DFT results

Calculations on a 2D sheet of GeSe$_{2}$ with DFT (r2SCAN) yield a calculated smallest valence-to-conduction band gap at the same k-point of 0.730 eV.
Calculations on Li4Cl3Br in C2/m (+2.4% biaxial strain in the (010) plane, other dimensions held) with DFT-PBE yield a calculated smallest valence-to-conduction band gap at the same k-point of 5.168 eV.
With hybrid DFT (HSE06), we obtain for BiSbSeTe$_{2}$ in No. 8 (remark: doubtful: the step to a band edge, which was taken from another method's bands, may not hold here) a calculated smallest valence-to-conduction band gap at the same k-point of 0.426 eV.
Calculations on Zr$_{2}$HfO$_{6}$ in No. 139 with DFT-PBEsol yield a calculated smallest valence-to-conduction band gap at the same k-point of 3.623 eV.
Calculations on CdMg$_{2}$ZnS$_{3}$Se in No. 8 (+1.2% isotropic strain within the (001) plane) with DFT (r2SCAN) yield a calculated smallest valence-to-conduction band gap at the same k-point of 2.541 eV.
With r2SCAN+rVV10, we obtain for InPO$_{4}$ in No. 152 a calculated smallest valence-to-conduction band gap at the same k-point of 3.840 eV.
With AM05, we obtain for SiC in No. 194 a calculated smallest valence-to-conduction band gap at the same k-point of 1.578 eV. Experiment gives SiC (3C, F-43m) a smallest direct gap of 6.0 eV (298 K).
Calculations on a sheet of InTe (+0.5% biaxial strain in its plane) with hybrid DFT (HSE06) yield a calculated smallest valence-to-conduction band gap at the same k-point of 1.957 eV.
With DFT-PBEsol, we obtain for PbCdSe$_{2}$ in No. 160 (at 2 GPa) a calculated smallest valence-to-conduction band gap at the same k-point of 1.546 eV.
Calculations on In$_{2}$GaAlO$_{6}$ in No. 187 (at 2 GPa) with HSE06@PBE yield a calculated smallest valence-to-conduction band gap at the same k-point of 4.144 eV.
Calculations on LuPO$_{4}$ in No. 180 with PBE0 yield a calculated smallest valence-to-conduction band gap at the same k-point of 7.934 eV. Experiment gives LuPO4 (I41/amd) a band gap of 8.3 eV.
Calculations on Sr2ZnMoO6 in Fm-3m (at 5 GPa) with HSE06@PBE yield a calculated smallest valence-to-conduction band gap at the same k-point of 4.154 eV.